TiNb2 (I4/mmm) was studied in vdW-DF3-opt2, where its density of states N(E) averaged over approximately E_F ± 0.4 eV equals 1.582 states/eV per atom.

Within DFT (PBEsol), CsSr2O6I (R-3) is found to have a heat of formation of -1.8 eV per atom.

Rh2CuPb (Fm-3m) was studied in SCAN, where its computed VBM–CBM gap equals 0.0 eV.

Within optB86b-vdW, ordered CdS0.5Se0.5 (R3m) (-1.5% biaxial strain in the (0001) plane) is found to have a computed VBM–CBM gap of 0.5 eV.

Within PBEsol+DMFT, Sc3NiCu2 (Cmmm) (at 2 GPa) is found to have a largest local d moment surviving at long times in the paramagnet of 0.050 μB, a highest instantaneous on-site magnetic moment of the d electrons of 1.016 μB and a QP mass enhancement of 1.050.

SnGe3C2 (P3m1) (+0.8% biaxial strain in the (0001) plane) was studied in HSE06 hybrid DFT, where its density of states N(E) averaged over approximately E_F ± 0.2 eV equals 0.082 states/eV per atom, its energy difference ΔE with respect to the unstrained lattice equals 1.672 meV/atom and its mean biaxial stress (tension positive) equals 2.006 GPa.

Ta2Pb (I4/mmm) (-3.6% biaxial strain in the (110) plane) was studied in TM, where its mean atomic volume equals 19 Å3/atom.

AgAlP2Se5S (P1) was studied in r2SCAN+D3(BJ)-ATM+SOC, where its mean atomic volume equals 23 Å3/atom.

wurtzite cadmium oxide (+2% uniaxial strain along [1-100]) was studied in DFT (PBEsol), where its lowest zone-center optical phonon frequency (negative if imaginary) equals 55.76 1/cm.

Ru4Ni3PdP4 (P-43m) was studied in DFT (PBEsol) (remark: doubtful), where its density of states N(E) averaged over approximately E_F ± 0.4 eV equals 0.526 states/eV per atom.

Within HSE06+D3, SiSSe (C2/m) (-4.5% biaxial strain in the (001) plane) (remark: doubtful: two programs disagree under rVV10) is found to have a cell parameter along the c axis of 5.739 Å.

Within r2SCAN meta-GGA, SrCoF6 (R-3m) (+2.25% uniaxial strain along [1-100]) is found to have a lowest zone-center optical phonon frequency (negative if imaginary) of -40.61 1/cm.